Formula  Space group  System  Theory  Remark  Result  observed
amorphous Si$_4$O$_5$N$_2$ with one added Y atom  -  Fermi level in the centre of the gap  DD-PBE0 on r2SCAN geometries  not checked against measurements; a learned potential made the glass  energetically favoured charge state 1 e  -
the aqueous cleavage of the Si-Si bond of Si(SiH3)2F-SiH3 (a cluster model of silicon) by HF2⁻  -  3 further explicit waters, etchant at 1 mol/L, associative path  ωB97M-V/C-PCM//B3LYP-D4  this method missed its lab check  Gibbs free energy of the reactant complex relative to the separated reactants at 25 °C 22.2 kJ mol⁻¹; free energy ΔG of the reaction intermediate referenced to infinitely separated reactants (adduct, 25 °C) 15.1 kJ mol⁻¹; Gibbs energy of the second transition state relative to the separated reactants (Si-F forms, Si-Si breaks and 2 H transfers, 25 °C) 76.5 kJ/mol; product-complex free energy at 25 °C, referenced to the free reactants -98.3 kJ mol⁻¹  -
gas-phase electron-impact dissociative ionization e + HfCl$_3$(OH) → HfCl$_3$⁺ + OH + 2e  -  -  PBE0-D3(BJ)//ωB97X-D3(BJ)  not checked against measurements  thermochemical threshold at 0 K 13.38 eV  -
a-SiO$_2$ (4.1 OH/nm²)  -  reaction O-H* + SiMe2(NMe2)2 → O-SiMe2(NMe2)* + HNMe2 (SiMe2(NMe2)2 = bis(dimethylamino)dimethylsilane), 1.45 nm² supercell  optB88-vdW//r2SCAN+rVV10  r2SCAN+rVV10 missed its lab check on barriers; one patch of a glass that a learned potential made; the slab has a lower form  E$_a$ from the adsorbed state 0.45 eV; transition-state energy referenced to the reactants at infinite separation -0.99 eV  -
aqueous [MoO2(H3SiO4)(OH)(H2O)2]  -  distorted octahedral, singlet, ligand bound by 1 O, protonated at O ×3; ligand, in any protonation state: silicate  B3LYP-D4/C-PCM with no outer waters  -  maximum harmonic vibrational wavenumber 3811 1/cm  -
the gas-phase ion-pair formation e⁻ + RuMeF3 → RuMeF2⁺ + F⁻ + e⁻  -  -  CCSD(T)//ωB97X-D3(BJ)  not checked against measurements; a ground state's spin is unsure  thermochemical threshold at 0 K 9.50 eV  -
4H-SiC  P6$_3$mc, #186  complex of a boron atom occupying a carbon lattice site and a boron atom occupying a carbon lattice site (B$_{C}$–B$_{C}$), 4H polytype, charge +1, spin 1/2, on the quasi-cubic site of C and the quasi-cubic site of C, about C1 symmetry, nucleus: C with 4 Si at 1.88 to 1.90 Å, 3.24 Å from the atom with the most spin  DD-PBE0 on HSE06 geometries  probably depends on the cell's size  isotropic ¹³C hyperfine coupling constant 3.47 MHz; ¹³C anisotropic hyperfine parameter b (A∥ = a + 2b) 4.79 MHz; Voronoi atomic spin population ρ 0.041 electrons  -
one Cs atom on free-standing pristine hexagonal bilayer SiO2  -  where it lands  r2SCAN+rVV10  -  Bader charge on the Cs atom 0.78 e; Hirshfeld atomic spin moment, Cs 0.19 μ_B; total magnetization 1 μ_B; d$_{min}$(Cs–O) 3.24 angstrom  -
Al3 Ta1 (211) surface  I4/mmm, #139  outer planes as cut: Al/Ta/Al/Al at depths of 0.0/0.4/0.8/1.3 Å, axes: 3.8 × 3.8 × 8.6 Å  rev-vdW-DF2  not checked against measurements  WF 4.12 eV  Al3 Ta1 (phase not stated): work function = 3 eV (1500 K, approximate)
thermal-mode ALD of CoSi, step 1 Co(CO)$_3$(NO), step 2 SiH$_2$Cl$_2$, on the CoSi(100) growth surface with both Co and Si in the terminating layer  -  doses: 10 Pa for 2 s then 100 Pa for 10 s, with 5 s purges  a mean-field microkinetic model on optB88-vdW//rev-vdW-DF2 (worse than guessing on published processes)  this model missed its lab check; growth from the precursor alone may be false; the model has no sink for the precursor's carbon, so any that stays limits growth; some by-products' volatility is assumed; saturation is unsure, as dense layers rebuild the surface; self-limited growth, off the film's composition, with solid Si3N4 favoured; the amount may depend on the film's assumed reach  net Co growth per cycle at 300 °C 12 atoms/nm²; net Si growth per cycle at 300 °C 24 atoms/nm²  -
Co6 Ge6 Zr1  P6/mmm, #191  r2SCAN-optimized geometry  HSE06 + Boltzmann transport with a constant mean free path  the same calculation in r2SCAN missed its lab check; so anisotropic that a polycrystal's value can lie far from the mean  single-band carrier concentration at 295 K from the absolute value of the mean R$_H$ 3.32 ×10²² cm⁻³; Hall mobility per nm of mean free path at 295 K 1.21 cm²/(V s)  -
gas-phase dissociation HfMeCl2⁺ → HfMeCl⁺ + Cl  -  -  ωB97M-V//ωB97X-D3(BJ)  not checked against measurements  energy of dissociation at 0 K 4.96 eV  -